Calculated properties

Q: What does SevenNet-l3i5 (machine-learned potential) give for Ru4Co5 [I4/mmm] (remark: doubtful: it relaxed to a cell whose proportions differ from the given one's by over 8%)?
A: The lowest optical phonon at the zone centre (negative if imaginary) is 72.78 cm⁻¹.